Within HSE06 hybrid DFT, Sn2Si5 [P1] is found to have a density of states within about 0.4 eV of the Fermi energy of 0.041 states/eV per atom.
Ta3V3RhNi [R3] was studied in LAK, where its density of states within about 0.4 eV of the Fermi energy equals 0.903 states/eV per atom.
Within OFR2, a neutral He interstitial in SrMg7Al5 [Cm] (26-atom cell) is found to have a density of states within about 0.4 eV of the Fermi energy of 0.385 states/eV per atom.
Within WC, La2PdAu3Ge4 [P4mm] is found to have a density of states within about 0.4 eV of the Fermi energy of 0.392 states/eV per atom.
The neutral point defect V_Al (site 1 of 3) in tetragonal AgAl6 [I4/mmm] (cell size N_atoms = 35) was studied in MS-PBEl (remark: doubtful), where its density of states within about 0.4 eV of the Fermi energy equals 0.327 states/eV per atom.
Within DFT (PBEsol), Pt substituting for Y in YB6 [Pm-3m] (1 in 4) is found to have a density of states within about 0.4 eV of the Fermi energy of 0.111 states/eV per atom.
Within HSE06 hybrid DFT, the neutral point defect V_Ir (next to 4 Ir and 6 Si) in monoclinic Ir3Ni4PtSi8 [Pm] (cell size N_atoms = 32) is found to have a density of states within about 0.4 eV of the Fermi energy of 0.203 states/eV per atom.
orthorhombic AlPd3Pt4 [Fmmm] was studied in DFT (PBEsol), where its density of states within about 0.4 eV of the Fermi energy equals 0.966 states/eV per atom.
A neutral Mg vacancy (10-fold site) in Mg3La4Co2 [P2/m] (36-atom cell) was studied in r²SCAN+SOC, where its density of states within about 0.4 eV of the Fermi energy equals 0.884 states/eV per atom.
Within HSE06 hybrid DFT, the point defect Mn_Co (9-fold site) in orthorhombic Co2Y6Zn [Immm] (1/8 substitution) (remark: doubtful: the cell isn't fully relaxed) is found to have a density of states within about 0.4 eV of the Fermi energy of 0.756 states/eV per atom, a spin polarisation of the electronic states near the Fermi level of -4.05 %, a total magnetic moment per cell of 6.623 Bohr magnetons and a largest local spin magnetic moment μ_spin of 4.104 Bohr magnetons.
MAX-phase CGaTi2 was studied in r²SCAN-L, where its density of states within about 0.4 eV of the Fermi energy equals 0.388 states/eV per atom.
Within r²SCAN+rVV10, the neutral point defect V_Ta (next to 3 Se and 3 Te) in trigonal Se2TaTe2W [P3m1] (cell size N_atoms = 36) is found to have a density of states within about 0.4 eV of the Fermi energy of 0.331 states/eV per atom.
HfLi4Hg [C2/m] was studied in HISS, where its density of states within about 0.4 eV of the Fermi energy equals 0.473 states/eV per atom.
Within N12, the neutral point defect V_In in rhombohedral In2MnO6Sn [R-3] (cell size N_atoms = 30) (remark: not the ground state) is found to have a density of states within about 0.4 eV of the Fermi energy of 0.073 states/eV per atom, a spin polarisation of the electronic states near the Fermi level of 85.66 %, a total magnetic moment per cell of 12 Bohr magnetons and a largest local spin magnetic moment μ_spin of 4.460 Bohr magnetons.
A neutral La-on-Mg antisite (next to 4 Ca and 4 La) in Ca3Mg4La [P4/mmm] (32-atom cell) was studied in r²SCAN+rVV10, where its density of states within about 0.4 eV of the Fermi energy equals 0.865 states/eV per atom.
Within r2SCAN meta-GGA, the point defect C_N in cubic Hf3NZr [Pm-3m] (1/8 substitution) is found to have a density of states within about 0.4 eV of the Fermi energy of 0.852 states/eV per atom.
The point defect Pb_Bi in tetragonal Bi4PdRh [P4/mmm] (1/16 substitution) was studied in BEEF-vdW, where its density of states within about 0.4 eV of the Fermi energy equals 0.514 states/eV per atom.
Within DFT (PBEsol), the neutral point defect Vac_V in hexagonal N5Ta4V [P-6m2] (cell size N_atoms = 40) is found to have a density of states within about 0.4 eV of the Fermi energy of 0.264 states/eV per atom, a spin polarisation of the electronic states near the Fermi level of 17.04 %, a total magnetic moment per cell of 1.48 Bohr magnetons and a largest local spin magnetic moment μ_spin of 0.398 Bohr magnetons.
The neutral point defect W_Nb in hexagonal ordered NbW0.5Mo0.5Se4 [P-6m2] (cell size N_atoms = 36) was studied in r²SCAN+D3(BJ), where its density of states within about 0.4 eV of the Fermi energy equals 0.367 states/eV per atom.
Within HSE06 hybrid DFT, the neutral point defect N_i in trigonal C2P2TiV3 [P3m1] (cell size N_atoms = 32) is found to have a density of states within about 0.4 eV of the Fermi energy of 0.314 states/eV per atom.
Si substituting for As (4-fold site) in LaCoNiAs2 [Cmme] (1 in 12) was studied in HSE06 hybrid DFT, where its density of states within about 0.4 eV of the Fermi energy equals 0.372 states/eV per atom.
Pd substituting for Ag in Ca2Ag2Al3 [C2/m] (1 in 12) was studied in vdW-DF-cx, where its density of states within about 0.4 eV of the Fermi energy equals 0.486 states/eV per atom.
Within r2SCAN meta-GGA, the point defect Bi_Nb in cubic LaLi3Nb4O12 [Im-3] (1/8 substitution) is found to have a density of states within about 0.4 eV of the Fermi energy of 0.112 states/eV per atom.
Within rev-vdW-DF2, the point defect I_Cl in tetragonal Cl2CuO2Sr2 [I4/mmm] (1/10 substitution) is found to have a density of states within about 0.4 eV of the Fermi energy of 0.130 states/eV per atom.
Within DFT-LDA, the point defect Bi_Te (next to 3 Ir) in monoclinic Ir2RhTe6 [C2/m] (8.33% Bi doping) is found to have a density of states within about 0.4 eV of the Fermi energy of 0.397 states/eV per atom.
Within r2SCAN meta-GGA, the point defect Pb_Ga in rhombohedral Ga3HfZn3 [R-3m] (1/12 substitution) is found to have a density of states within about 0.4 eV of the Fermi energy of 0.239 states/eV per atom.
The point defect Hf_Sc in tetragonal SbScSr [I4/mmm] (1/10 substitution) was studied in DFT (PBEsol), where its density of states within about 0.4 eV of the Fermi energy equals 1.103 states/eV per atom.
trigonal GaRh3Sc2 [P-3m1] was studied in DFT (PBEsol), where its density of states within about 0.4 eV of the Fermi energy equals 0.304 states/eV per atom.
Within r2SCAN meta-GGA, the neutral point defect Ni_Au in trigonal Au2CuNi3Sn6 [P-31m] (cell size N_atoms = 36) is found to have a density of states within about 0.4 eV of the Fermi energy of 0.418 states/eV per atom.
Within DFT-LDA, Ti3Ru3Ir2PtSn3 [Imm2] is found to have a density of states within about 0.4 eV of the Fermi energy of 0.410 states/eV per atom.
Within WC, a neutral Pt-on-Ir antisite in Ir2RhPt [P4/mmm] (32-atom cell) is found to have a density of states within about 0.4 eV of the Fermi energy of 1.313 states/eV per atom.
Within EV93, the neutral point defect V_Pd (4-fold site) in trigonal Ge2Pd6S [P31m] (cell size N_atoms = 27) is found to have a density of states within about 0.4 eV of the Fermi energy of 0.410 states/eV per atom.